First-principles data

CdHg3O4 in Pm (-2% biaxial strain in the (010) plane) was studied in PET-MAD-S 1.6+D3(BJ) (machine-learned potential), where its lowest optical phonon at the zone centre (negative if imaginary) equals -52.00 cm⁻¹.
Within RPA@r²SCAN, CaZrRhAl in F-43m is found to have a formation energy of -0.35 eV per atom.
Within PET-OMAD-S+D3(BJ) (machine-learned potential), monoclinic Ag2HfBr4Cl2 in #12 is found to have a formation energy of -1.16 eV per atom.
Within r²SCAN+D3(BJ)-ATM, tetragonal RbNaS in #129 is found to have a highest zone-centre vibration of the computed cell of 238.7 cm⁻¹.
orthorhombic SnGe8Si3 in #25 was studied in r²SCAN+SOC (remark: doubtful: it includes the strain energy of another functional's geometry), where its formation energy equals 0.04 eV per atom.
rhombohedral Ba3Sb2O8 in #166 was studied in r2SCAN, where its volume equals 17.5 Å³ per atom.
Within PBEsol, tetragonal Rb3AuCl2 in #139 is found to have a formation energy of -1.32 eV per atom.
Within PBEsol, cubic Ca3Mg in #221 is found to have a formation energy of -0.01 eV per atom.